[DFT (PBEsol)] Ti-substituted Pbca HfO₂ (antipolar orthorhombic), Ti/(all cations) = 6.25%, stress-free, one quasi-random Hf30Ti2O64 cell (remark: not checked against measurements): pseudocubic short-axis length = 4.972 angstrom, intermediate pseudo-cubic cell parameter = 5.031 angstrom, pseudocubic long-axis length = 5.202 angstrom